{"formula": "UIrAl", "sg": "P-62m", "xc": "LDA", "computed band-gap energy [eV]": 0.0}